[r2SCAN] Ba5CaMg4 (P4/mmm): length of lattice vector a = 4.395 Å, lattice parameter c = 23.06 Å, theoretical density = 3.071 g/cm^3, avg. NN distance rNN = 3.821 Å, shortest nearest-neighbor distance = 3.757 Å
[r2SCAN] Y2IrGa3 (P63/mmc), Ge substituting for Ga, 1 in 18: length of lattice vector a = 5.479 Å, lattice parameter c = 8.578 Å, ⟨d⟩ from the doped site to its 12 NNs = 2.950 Å, change in average atomic volume = 0.053 %
[r2SCAN] NiIn₄ (No. 166), Zn-for-In substitution (12-fold site), substitution level 1/28 (remark: doubtful): length of lattice vector a = 7.009 Å, lattice parameter c = 8.553 Å, ⟨d⟩ from the doped site to its 12 NNs = 3.427 Å, change in average atomic volume = -0.504 %
[r2SCAN] Sc₄RhAu₂Ag (No. 166): length of lattice vector a = 4.740 Å, lattice parameter c = 23.16 Å, theoretical density = 8.669 g/cm^3, avg. NN distance rNN = 2.833 Å, shortest nearest-neighbor distance = 2.769 Å